Q: What does SevenNet-l3i5+D3(BJ) (machine-learned potential) give for a (110)-oriented surface of CsIF (I4/mmm) (12.3-Å-thick slab)?
A: The specific surface energy is 0.16 J/m².

Task: estimate the PBEsol+D3(BJ)-ATM result for a (10-10)-oriented surface of SnPtU (P-62m) (12.6-Å-thick slab).
Answer: density of states within about 0.2 eV of the Fermi energy 2.255 states/eV per atom and spin polarization ratio near the Fermi energy 69.15 %